At the MACE-MPA-0 (machine-learned potential) level, Ba2TiNbO6 (space group P4/mmm) shows a lowest optical phonon at the zone centre (negative if imaginary) of -99.39 cm⁻¹. At the PET-MAD-S 1.6 (machine-learned potential) level, Pb4S2SeTe (space group P2/m) shows a lowest optical phonon at the zone centre (negative if imaginary) of -34.87 cm⁻¹.